{"compound": "Ru₆CoAl", "space_group": "No. 200", "method": "r2SCAN", "remark": "doubtful", "net magnetic moment [μB per atom]": 0.69}
{"compound": "Mn4P3", "space_group": "C2/m", "method": "PBEsol", "net magnetic moment [μB per atom]": 0.77}
{"compound": "UNi₂P₂O₁₀", "space_group": "No. 2", "method": "r2SCAN", "net magnetic moment [μB per atom]": 0.00}
{"compound": "Heusler Co₂FeIn", "method": "PBEsol", "net magnetic moment [μB per atom]": 1.27}
{"compound": "MnHgF2", "space_group": "C2/m", "method": "PBEsol+U", "net magnetic moment [μB per atom]": 0.00}
{"compound": "MnCo₃Ga₂", "space_group": "No. 164", "system": "P = 6 GPa", "method": "LDA", "net magnetic moment [μB per atom]": 0.71}
{"compound": "CrMnPt₄Al₂", "space_group": "No. 123", "system": "keeping the CrMnRh₄Al₂ lattice", "method": "HSE06", "net magnetic moment [μB per atom]": 1.14}
{"compound": "GdMn₂Si₂", "space_group": "No. 139", "system": "+1.6% (001) biaxial strain, out-of-plane dimension fixed", "method": "r2SCAN", "remark": "doubtful: the cells may be in different spin or electronic states, so their differences needn't come from the stated change", "net magnetic moment [μB per atom]": 2.75, "observed": "unstrained GdMn2Si2 (ThCr2Si2 type, I4/mmm): saturation moment per atom 0.874 μB (powder, 4.2 K, at 20 kOe, Faraday method)"}